First-principles data

| formula | space group | case | theory | remark | result |
|---|---|---|---|---|---|
| S2 Te2 V1 W1 | P-6m2 | Sb on the vanadium site, substituted fraction x = 1/4 | r2SCAN+D3(BJ) | - | unit-cell parameter a 3.439 Å; lattice parameter c 12.89 Å; mean distance between the dopant and its 6 nearest neighbours 2.600 Å; lattice volume change on a per-atom basis 3.679 % |
| Au1 Ga3 Ge2 La3 | P31m | Hg on the Au site, substituted fraction x = 1/6 | r2SCAN+rVV10 | - | substitution energy E_sub 0.91 eV |
| Ac1 O6 Sc1 Te1(11-20) surface | P312 | 8.0 Å thin film | HSE06 | - | calculated band gap 3.94 eV |
| Cu1 Pd3 Y4 | Pmm2 | neutral Y vacancy (next to 1 Cu and 6 Pd), cell size N_atoms = 32 | r2SCAN | - | average displacement of first-nearest-neighbor atoms away from the defect site 0.047 Å; greatest distance moved by any host atom 0.107 Å |
| O3 Se5 Zr5 | Cm | - | MACE-MPA-0 (machine-learned potential) | - | modulus of rigidity (Hill average) 31.88 GPa; E_Hill 81.67 GPa; maximum phonon frequency at Γ (simulation cell) 457.4 cm^-1; νH 0.281; polycrystalline longitudinal sound velocity 4.354 km s⁻¹; polycrystalline transverse sound velocity 2.404 km s⁻¹ |
| Ga1 Ta2 | I4/mmm | - | PET-OMAD-S (machine-learned potential) | - | volume 16.8 Å³ per atom |
| La1 Rh2 Zn3 | P6/mmm | Fe on the Rh site, substituted fraction x = 1/12 | PBEsol | - | average DOS within approximately ±0.4 eV of the Fermi level 0.608 states/eV per atom; spin polarization P close to the Fermi level -12.72 %; total spin magnetic moment of the cell 2.345 μ_B; highest spin moment of any atom 2.498 μ_B |
| Cu3 Li1 Mn1 Se4 | P-43m | neutral Cu vacancy, cell size N_atoms = 36 | HSE06 | - | total spin magnetic moment of the cell 11 μ_B; highest spin moment of any atom 4.072 μ_B |
| Sr3SiS | Imma | - | HSE06 | - | calculated band gap 1.01 eV |
| Fe1 Pd3 Ti4 | P4/mmm | - | PBEsol | - | enthalpy of formation -0.53 eV atom⁻¹ |
| Ag6 Ca1 Sr2(10-10) surface | P6/mmm | 21.2 Å thin film | r2SCAN | - | work function φ 3.32 eV |
| Ta4B3Sn | P63/mmc | neutral B vacancy (site 2 of 2), 48-atom cell, from the pure elements | SevenNet-0 (machine-learned potential) | - | E_f 1.68 eV |
| Y4Sc3 | I4/mmm | (101) surface, 10.2 Å film | HSE06 | - | calculated band gap 0.00 eV |
| Ni6 Rh1 W1 | I4/mmm | - | SevenNet-l3i5 (machine-learned potential) | - | lowest optical phonon frequency at Γ (imaginary shown as negative) 93.08 cm^-1 |
| Au1 Co1 Cu1 Sn3(10-10) surface | P-3m1 | 3.5 Å thin film | r2SCAN | - | calculated band gap 0.00 eV |
| Co3 Ir1 Ni1 | R3m | - | r2SCAN | - | lowest optical phonon frequency at Γ (imaginary shown as negative) 74.17 cm^-1 |
| Rh1 Sb1 Th1 | F-43m | - | mBJ | - | calculated largest energy gap near the Fermi level 0.807 eV; calculated highest occupied to lowest unoccupied eigenvalue gap 0.807 eV |
| Ni4 S5 Se1 Sn2 | Cm | - | LDA | - | average DOS within approximately ±0.4 eV of the Fermi level 0.557 states/eV per atom |
| Sc1 Te2 Y2(101) surface | P4/mbm | 12.4 Å thin film | r2SCAN+SOC | - | work function φ 3.26 eV |
| BaSr2Pd2Cd2 | C2/c | - | r2SCAN | - | enthalpy of formation -0.47 eV atom⁻¹ |
| Nb3 Te5 | P1 | neutral Te vacancy (site 8 of 10), 32-site supercell, μ_Te at the Te-rich limit | revTPSS | doubtful: it includes the strain energy of another functional's geometry | E_f 3.85 eV |
| N1 Ta1 W1(10-10) surface | P31m | 18.0 Å thin film | PBEsol | - | work function φ 4.28 eV |
| Au3 In3 Pd1 Sn3 | P3m1 | - | r2SCAN | - | average DOS within approximately ±0.2 eV of the Fermi level 0.334 states/eV per atom |
| Al3 In4 P7 | R3m | neutral In vacancy (site 4 of 4), cell size N_atoms = 42 | PBEsol | doubtful | total spin magnetic moment of the cell 0.164 μ_B; highest spin moment of any atom 0.065 μ_B |